Simulation summary

Compound	Case	Theory	Remark	Result
gaseous Ti(SiH3)4	-	PBE0-D3(BJ)	a species has a lower, rearranged form	interatomic distance between the central titanium atom and the silicon atom of the ligand 2.599 Å; intrinsic atomic orbital charge on the central Ti 1.00 e; Bader charge of the central Ti atom 1.35 e
gaseous Ti(SiH3)4⁻	doublet, anion of: tetrakis(silyl)titanium	ωB97X-D3(BJ)	-	Ti–Si distance (center to ligand) 2.629 Å; smallest silicon–titanium–silicon angle 96 °; largest ∠Si–Ti–Si 116 °
Ti(N(CH₃)₂)3(SiH₃) + SiH₃N(CH₃)₂ product channel of the gas-phase Ti(N(CH₃)₂)4 + Si₂H₆ reaction	-	ωB97X-D3(BJ)	-	length of the new titanium–silicon bond in the first reaction product 2.58 Å; Mayer bond order of the new Ti-Si bond in the first product 0.87; Hirshfeld partial charge on the Ti atom of the first product 0.40 e; d(Si–N) of the new bond in the second product 1.72 Å; Si–N Mayer bond order in the second product (new bond) 1.11; net charge on Si in the second product from Hirshfeld population analysis 0.34 e